Compound; Symmetry; Functional; Bulk modulus [GPa]
rhombohedral TcAgF6; R-3; PBEsol; 13